Crystal, Symmetry, System, Functional, Remark, Result
Hg3Zn3Te2SSe3, #157, -, DFT (PBE), -, mass density 6.477 g/cm^3; avg. NN distance rNN 2.557 Å; cell parameter a 7.417 Å; cell length c 7.114 Å; average distance d_avg from S to the 4 nearest atoms 2.527 Å; average distance d_avg from Te to the 4 nearest atoms 2.771 Å
Sn3GeTe4, #160, -, DFT (PBEsol), -, mass density 6.430 g/cm^3; avg. NN distance rNN 2.958 Å; cell parameter a 8.783 Å; cell length c 10.89 Å; average distance d_avg from Ge to the 6 nearest atoms 3.130 Å; average distance d_avg from Sn to the 6 nearest atoms 3.121 Å
BiSbS3, R3m, "sheet, 1 layer", PBE+D3(BJ), doubtful, valence band maximum below the vacuum level 6.06 eV
CdZn2Te3, #119, -, DFT (PBEsol), -, cell parameter a 4.384 Å; cell length c 18.67 Å; mass density 5.793 g/cm^3; avg. NN distance rNN 2.664 Å; minimum atomic pair distance r_min 2.638 Å
Ga2BAsSb2, #44, -, DFT (PBEsol), -, cell parameter a 3.958 Å; b 12.06 Å; cell length c 5.724 Å; mass density 5.698 g/cm^3; avg. NN distance rNN 2.327 Å; minimum atomic pair distance r_min 2.256 Å
FeSbAs, #31, -, HSEsol, -, computed largest energy gap near the Fermi level 0.939 eV; computed HOMO-LUMO energy gap ΔEHL 0.939 eV
PbSn, Pmma, "(100) surface, 9.5 Å film", PBE+SOC, doubtful: it includes the strain energy of another functional's geometry, surface energy γ 0.43 J/m2
L10 NiMn, P4/mmm, "(110) surface, 12.3 Å film", DFT (PBE), -, mean density of states in a window of roughly ±0.2 eV centred on EF 0.649 states/eV per atom; spin polarisation near the Fermi level -39.31 %; highest spin magnetic moment among all atomic sites 3.751 μB
TiGeSi2N4O2, P1, -, AM05, -, mixing energy relative to GeSiN2O and TiSiN2O in the P21 structure 14.15 meV/atom
BiSbSe2Te, #160, "2D sheet, number of layers: 2", r²SCAN+rVV10, -, cleavage energy Ecl 0.31 J/m2
Ta2NbP3, #38, "(010) surface, d_slab = 6.6 Å", r2SCAN meta-GGA, "doubtful: the cells may differ in a second way, such as a distortion that only some of them made, so their differences needn't come from the stated change", WF 4.33 eV
CdZnNbVO7, #1, -, DFT (PBE), -, bulk modulus 77 GPa
Ga3PAs2, I-4m2, "(100) surface, 7.9 Å film", DFT (PBEsol), -, avg. NN distance rNN 2.387 Å; slab thickness between the outermost nuclei 6.513 Å; minimum atomic pair distance r_min 2.325 Å
NbSSe, #187, "neutral S_i, cell size N_atoms = 36", PBE+D3(BJ), -, mean density of states in a window of roughly ±0.4 eV centred on EF 0.529 states/eV per atom
TaNbAl6, P4/mmm, "neutral Al vacancy (next to 8 Al, 2 Nb and 2 Ta), 32-atom cell", DFT (PBE), -, mean outward relaxation of the nearest neighbours around the defect -0.055 Å; greatest distance moved by any host atom 0.122 Å
1T-hafnium(IV) selenide, #164, "2D sheet, 1L", rSCAN, -, CBM depth below vacuum 5.02 eV
Cd2BiSbGa2S8, C2, -, DFT (PBEsol), -, volume per atom 24.9 Å³ per atom
ScGaAl2Se6, #146, -, DFT (PBEsol), -, computed largest energy gap near the Fermi level 0.733 eV; computed HOMO-LUMO energy gap ΔEHL 0.733 eV
BiSb3Se2Te4, #8, "2D sheet, 1L", revPBE+D3(BJ), -, valence band maximum below the vacuum level 4.98 eV
Pd2GeSi, #31, "(100) surface, d_slab = 7.0 Å", DFT (PBEsol), -, mean density of states in a window of roughly ±0.2 eV centred on EF 0.353 states/eV per atom
GaAlNP, #160, "Mg_Ga, x_Mg = 14.3%", r2SCAN meta-GGA, -, cell parameter a 3.430 Å; cell length c 17.77 Å; ⟨dNN⟩ at the dopant site 1.992 Å; ΔV/V (per-atom volumes) -0.284 %
Al4HfZrC5, R3m, "neutral Hf-on-Al antisite (site 1 of 4), 33-atom cell, from the pure elements", DFT-LDA, -, formation energy -0.54 eV
Al2PAs, #160, "Ge_Al (next to 1 As and 3 P), on 1 of 14 sublattice sites", DFT (PBEsol), doubtful, total spin moment ms of the cell 0.001 μB; highest spin magnetic moment among all atomic sites 0.000 μB
TiNbO4, #119, -, r2SCAN meta-GGA, doubtful, mean density of states in a window of roughly ±0.4 eV centred on EF 0.391 states/eV per atom; spin polarisation near the Fermi level 65.49 %
zincblende aluminium antimonide, -, "(110) surface, d_slab = 8.8 Å", PET-OMAD-S (machine-learned potential), -, surface energy γ 0.60 J/m2
W3MoSi8, Immm, "(010) surface, 3.9 Å film", DFT (PBE), -, WF 4.49 eV
BiSbSe3, #160, -, PBEsol+D3, -, bulk modulus 52 GPa
In2Ga2SSe3, #156, "Pb_In (next to 1 Ga and 3 S), x_Pb = 12.5%", HSE03, doubtful, total spin moment ms of the cell 0.500 μB; highest spin magnetic moment among all atomic sites 0.077 μB
TiNbSi4, F222, "(110) surface, 4.1 Å film", DFT (PBEsol), -, WF 4.19 eV
In2AlGaP2As2, Fmm2, "Pb substituting for Al, 1 in 4", DFT (PBEsol), doubtful, ΔE_sub 1.90 eV
GaAlO3, #161, "Hg_Ga, on 1 of 8 sublattice sites", PBE+D3, doubtful: it includes the strain energy of another functional's geometry, ΔE_sub 5.46 eV
half-Heusler HfNiSi, -, -, rSCAN, -, me* 0.64 mₑ